DFT results

CsTlInNbTe4 in I222, #23
functional: DFT-LDA
remark: doubtful: it includes the strain energy of another functional's geometry
enthalpy of mixing ΔH_mix from the I-42m end members CsTl2NbTe4 and CsIn2NbTe4: -2.969 meV atom⁻¹